Calculated properties

Task: estimate the r²SCAN result for the (011) facet of orthorhombic NbGe₂ (niobium digermanide) in Fddd, orthorhombic.
Answer: surface energy σ 1.46 J/m^2

Task: estimate the r²SCAN+rVV10 result for the (110) facet of beta-LiAsSe₂.
Answer: surface energy σ 0.31 J/m^2

Q: What does r²SCAN give for the (331) surface of pyrochlore La2Hf2O7 in Fd-3m?
A: The surface energy σ is 1.33 J/m^2.

Task: estimate the r²SCAN+rVV10 result for the (011̄8) facet of rhombohedral SiS₂F₁₂ in R3̄, rhombohedral.
Answer: surface energy σ 0.23 J/m^2

Task: estimate the r²SCAN+rVV10 result for the (130) surface of CuC2N3 in Cmcm (remark: perhaps lowered by a distortion).
Answer: surface energy σ 0.19 J/m^2

Task: estimate the r²SCAN+rVV10 result for the (211) surface of LiCdGa3As4 in P-43m.
Answer: surface energy σ 0.86 J/m^2

Q: What does r²SCAN give for the (012) facet of monoclinic In₂W₃O₁₂ (indium(III) tungstate) in Pm, monoclinic?
A: The surface energy σ is 0.42 J/m^2.

Task: estimate the PBEsol result for the (210) facet of cubic Be₂PdRh in Fm3̄m, cubic.
Answer: surface energy σ 2.67 J/m^2

Task: estimate the r²SCAN result for the (10-2) surface of Sr3WO6 in P21/c.
Answer: surface energy σ 1.03 J/m^2

Q: What does r²SCAN give for the (100) surface of GdLu3O6 in Ibca?
A: The surface energy σ is 2.41 J/m^2.

Task: estimate the r²SCAN+rVV10 result for the (110) surface of TaIrSn in F-43m.
Answer: surface energy σ 2.57 J/m^2

Q: What does r²SCAN give for the (130) surface of LaAlO3 in Imma?
A: The surface energy σ is 1.59 J/m^2.

Task: estimate the r²SCAN result for the (111) facet of orthorhombic Na₅Sb in Pmmn, orthorhombic.
Answer: surface energy σ 0.19 J/m^2

Task: estimate the r²SCAN+rVV10 result for the (101̄2) facet of trigonal Hf₃Te₂Se₄ in P31m, trigonal.
Answer: surface energy σ 0.51 J/m^2

Task: estimate the r²SCAN+rVV10 result for the (101̄4) facet of rhombohedral Sn₂NaKCl₆ in R3, rhombohedral.
Answer: surface energy σ 0.21 J/m^2

Task: estimate the r²SCAN result for the (110) facet of monoclinic Sn₃Ti₄ZrO₁₆ in Pc, monoclinic.
Answer: surface energy σ 1.40 J/m^2